Computed values

Within optB88-vdW, Va_V⁰ (site 3 of 5) in Al₃V₁₂Ge [Pmmm, orthorhombic] (32-atom cell) is found to have a density of electronic states g(E) within roughly 0.4 eV on either side of the Fermi level of 1.336 states/eV per atom. Va_Sb⁰ (next to 4 Ga) in Ga₃InSb₄ [Pmm2, orthorhombic] (32-atom cell, from the pure elements) was studied in PBEsol, where its formation energy E_f equals 3.06 eV.